{"compound": "BaSrSbCl", "space_group": "R3m", "method": "DFT (r2SCAN)", "elastic Debye temperature [K]": 158.0}
{"compound": "Mg2LaTaO6", "space_group": "R3", "method": "DFT (r2SCAN)", "elastic Debye temperature [K]": 471.0}